TASK gives vanadium aluminum carbide MAX phase (remark: not checked against measurements) a Fermi surface area (both spin channels included) of 26.5 Å⁻², a mean Fermi velocity v$_{F}$ of 4.19 ×10⁵ m/s and a Fermi-level DOS per atom of 0.594 states/(eV atom).